First-principles data

crystal; space group; functional; shear modulus μ [GPa]; elastic modulus [GPa]
O₁₂Sc₄Ti₃; No. 2; r²SCAN; 84; 220
SrAgSn; Pnma; r²SCAN; 27; 69
CaPb₃Te₄; No. 65; r²SCAN; 25; 62
CuRhSr₂; No. 38; r²SCAN; 19; 48